Computed values

Compound & Space group & System & Theory & Density of states within about 0.2 eV of the Fermi level [states/eV per atom] & Spin polarisation near the Fermi level [%] & Largest spin moment on one atom [μB] \\
\hline
Co$_{3}$Ta (0001) surface & P6$_{3}$/mmc, No. 194 & 6.2 Å thick film & r2SCAN & 0.875 & -74.54 & 1.337 \\